According to r2SCAN, CoNi$_{6}$Sb (cobalt nickel antimonide) (space group P4/mmm, tetragonal) ((110) biaxial strain, ε = +0.5%) has a strain along the (110) plane normal of -0.397 %.